Computed values

Compound; Method; Remark; Result
bond scission of adsorbed Ta(CH3)2 that gives Ta(CH3)* and CH3* on the Si-terminated (10-12) surface of TaSi2; rev-vdW-DF2; -; "Ta-C bond length in the transition state (breaking bond) 2.26 Å; magnitude of the TS imaginary frequency with the slab atoms held fixed 39 cm^-1; q_Bader(ads) at the TS 0.49 e; ΔE_ZPE‡ for the forward reaction 0.00 eV"
the reaction Ta(CH2)* → Ta* + CH2* on Al-terminated Al3Ta(110); rev-vdW-DF2; the saddle has no imaginary mode on a rigid slab; "Ta-C bond length in the transition state (breaking bond) 5.49 Å; q_Bader(ads) at the TS -2.61 e; ΔE_ZPE‡ for the forward reaction 0.03 eV"
bond scission in Ta(CH3)3(NH3)Cl2* to give Ta(CH3)2(NH3)Cl2* and CH3* on the N-terminated ε-TaN(10-11) slab; rev-vdW-DF2; the barrier may be far too high, as the path may not begin at the reactant's lowest pose; "Ta-C bond length in the transition state (breaking bond) 3.29 Å; magnitude of the TS imaginary frequency with the slab atoms held fixed 130 cm^-1; q_Bader(ads) at the TS -0.75 e; ΔE_ZPE‡ for the forward reaction -0.06 eV"